Calculated properties

[PBEsol] triclinic Ga3Cu3S2O4 (space group #2): mass per unit volume = 5.566 g/cm3, average nearest-neighbour interatomic distance = 1.932 Å, lattice constant a = 5.431 Å, cell length b = 5.436 Å, length of lattice vector c = 6.383 Å, average bond length from O to its 4 closest atoms = 1.999 Å
[HSE06] trigonal Mo2Li2RbCsO8 (space group #143): mass per unit volume = 3.423 g/cm3, average nearest-neighbour interatomic distance = 1.960 Å, lattice constant a = 5.661 Å, length of lattice vector c = 9.652 Å, average bond length from Rb to its 3 closest atoms = 2.951 Å, average bond length from Cs to its 3 closest atoms = 3.073 Å
[PBEsol] tetragonal Zr4TiMn7V4 intermetallic (space group #107): mass per unit volume = 7.521 g/cm3, average nearest-neighbour interatomic distance = 2.548 Å, lattice constant a = 5.994 Å, length of lattice vector c = 12.30 Å, average bond length from Ti to its 13 closest atoms = 2.776 Å, average bond length from Mn to its 13 closest atoms = 2.741 Å
[r²SCAN] tetragonal ordered Ta0.5Nb2.5In (space group #139): mass per unit volume = 9.646 g/cm3, average nearest-neighbour interatomic distance = 2.873 Å, lattice constant a = 4.855 Å, length of lattice vector c = 12.79 Å, average bond length from Ta to its 9 closest atoms = 2.879 Å, average bond length from Nb to its 9 closest atoms = 2.905 Å
[r²SCAN] rhombohedral magnesium orthogermanate (Mg2GeO4) (space group #148): mass per unit volume = 3.298 g/cm3, average nearest-neighbour interatomic distance = 1.808 Å, lattice constant a = 14.23 Å, length of lattice vector c = 9.577 Å, average bond length from Mg to its 4 closest atoms = 1.956 Å; vs observed: Mg2GeO4 (orthorhombic, Pnma): density = 4.02 g/cm³
[PBEsol] monoclinic rubidium thallium terbium sulfide Rb2TlTb3S6 (space group #12): mass per unit volume = 5.533 g/cm3, average nearest-neighbour interatomic distance = 2.862 Å, lattice constant a = 6.957 Å, cell length b = 12.05 Å, length of lattice vector c = 7.831 Å, conventional-cell β = 107.2 degrees
[r²SCAN] triclinic GaAl3Se2S2Te2 (space group #1): mass per unit volume = 3.817 g/cm3, lattice constant a = 7.209 Å, cell length b = 7.211 Å, length of lattice vector c = 7.220 Å, average bond length from Ga to its 4 closest atoms = 2.429 Å, average bond length from Al to its 4 closest atoms = 2.422 Å
[r²SCAN] orthorhombic K2SiAsP (space group #46): mass per unit volume = 2.480 g/cm3, average nearest-neighbour interatomic distance = 2.725 Å, lattice constant a = 6.218 Å, cell length b = 13.16 Å, length of lattice vector c = 6.945 Å, average bond length from P to its 2 closest atoms = 2.272 Å
[rev-vdW-DF2] monoclinic TiSn2Te2Se4 (space group #12): mass per unit volume = 5.900 g/cm3, average nearest-neighbour interatomic distance = 2.669 Å, lattice constant a = 6.982 Å, cell length b = 11.71 Å, length of lattice vector c = 5.900 Å, conventional-cell β = 91.67 degrees
[PBEsol] orthorhombic TaMoRhCo intermetallic (space group #69): mass per unit volume = 13.02 g/cm3, average nearest-neighbour interatomic distance = 2.655 Å, lattice constant a = 5.457 Å, cell length b = 7.511 Å, length of lattice vector c = 10.92 Å, average bond length from Mo to its 12 closest atoms = 2.696 Å
[r²SCAN] orthorhombic Li3ZnAg3 intermetallic (space group #38): mass per unit volume = 6.362 g/cm3, average nearest-neighbour interatomic distance = 2.683 Å, lattice constant a = 4.548 Å, cell length b = 4.540 Å, length of lattice vector c = 20.72 Å, average bond length from Li to its 14 closest atoms = 2.892 Å
[r²SCAN] Ru3Pd3Al5Ga (space group Cmm2): mass per unit volume = 8.355 g/cm3, average nearest-neighbour interatomic distance = 2.577 Å, lattice constant a = 4.298 Å, cell length b = 12.90 Å, length of lattice vector c = 5.931 Å, average bond length from Ga to its 14 closest atoms = 2.789 Å